r²SCAN+U predicts that MnSn2SbO8 in Cmmm has a calculated band gap of 1.05 eV.
HSE06 gives Sr$_2$CaTe$_3$ in #164 a calculated band gap of 2.37 eV.
r²SCAN+rVV10 predicts that CoNb$_3$Te$_8$ in #187 has a calculated band gap of 0.00 eV.
HSE06 predicts that Cs$_3$Li$_2$PuCl$_9$ in #164 has a calculated band gap of 2.05 eV.
HSE06 predicts that AgNiCrF6 in P-31c has a calculated band gap of 4.65 eV.
HSE06 predicts that Sc$_6$GaS$_4$ in #63 has a calculated band gap of 0.00 eV.
HSE06 gives C$_{10}$H$_8$Cl$_2$N$_2$OPb in #5 a calculated band gap of 3.06 eV.
HSE06 gives AgCuIn$_2$S$_4$ in #121 a calculated band gap of 1.08 eV.
HSE06 gives Li$_3$Ag(NO$_3$)$_4$ in #155 a calculated band gap of 4.10 eV.
HSE06 predicts that SrNiSn2Ge in I4mm has a calculated band gap of 0.00 eV.
r²SCAN+rVV10 predicts that PbPuCl$_6$ in #148 has a calculated band gap of 0.88 eV.
HSE06 predicts that AlSe in P-6m2 has a calculated band gap of 1.89 eV.
HSE06 gives KAtCl$_4$ in #140 a calculated band gap of 3.31 eV.
HSE06 gives Rb$_2$CeSnSe$_4$ in #10 a calculated band gap of 0.80 eV.
HSE06 predicts that Rb$_2$MnFeBr$_6$ in #12 has a calculated band gap of 3.16 eV.
HSE06 gives Cs$_2$TlV$_3$F$_{12}$ in #2 a calculated band gap of 3.24 eV.
r2SCAN predicts that Eu$_2$GeO$_4$(CO$_3$) in #2 has a calculated band gap of 0.26 eV.
HSE06 gives tolovkite (IrSbS) in #198 a calculated band gap of 2.21 eV.
r2SCAN gives Hf$_4$AlSi$_4$ in #12 a calculated band gap of 0.00 eV.
HSE06 predicts that Ba$_2$Fe$_2$As$_2$N in #12 has a calculated band gap of 1.26 eV.
r2SCAN predicts that RhZn15 in P-6m2 has a calculated band gap of 0.00 eV.
HSE06 predicts that Tl$_4$BiCl$_7$ in #12 has a calculated band gap of 2.48 eV.
HSE06 gives NaGaSiS$_4$ in #63 a calculated band gap of 2.97 eV.
HSE06 gives Na$_3$PbF$_6$ in #146 a calculated band gap of 1.28 eV.
HSE06 predicts that SrBi$_2$Mo$_4$O$_{16}$ in #15 has a calculated band gap of 3.95 eV.
HSE06 gives Cs$_4$AmO$_6$ in #167 a calculated band gap of 2.42 eV.
HSE06 gives Ba$_2$ZnZrS$_5$ in #36 a calculated band gap of 1.81 eV.
HSE06 predicts that BiCu$_2$VO$_6$ in #2 has a calculated band gap of 3.38 eV.
HSE06 gives Tl$_3$TmBi$_2$Se$_6$ in #12 (remark: 4f levels left out) a calculated band gap of 1.18 eV.
HSE06 gives YAl$_7$N$_8$ in #8 a calculated band gap of 4.53 eV.
HSE06 predicts that FrH in Pm-3m has a calculated band gap of 3.26 eV.
HSE06 gives Rb$_2$MnSnO$_4$ in #82 a calculated band gap of 2.29 eV.